Calculated properties

crystal, space group, experiment, theory, result
BaNiS2, P4/nmm, "density 4.93 g/cm³ (tetragonal, single crystal, from cell volume, X-ray)", DFT-r2SCAN, ρ 4.82 g cm⁻³; decomposition energy ΔE_d (compound minus competing phases) 22 meV atom⁻¹; E_coh per atom 4.58 eV per atom; DOS at the Fermi level 0.30 per eV per atom
YRuAl₃, "Pm3̄m, No. 221", -, DFT-r2SCAN, ρ 5.12 g cm⁻³; decomposition energy ΔE_d (compound minus competing phases) 67 meV atom⁻¹; E_coh per atom 4.88 eV per atom; DOS at the Fermi level 0.35 per eV per atom
CdMn₂O₄, "I4₁/a, No. 88", CdMn2O4 (I41/amd): density 5520 kg/m³, r2SCAN+U, ρ 5.68 g cm⁻³
Ra₂YBiO₆, "Fm3̄m, No. 225", -, r2SCAN+rVV10, ρ 8.65 g cm⁻³; decomposition energy ΔE_d (compound minus competing phases) -128 meV atom⁻¹; E_coh per atom 5.40 eV per atom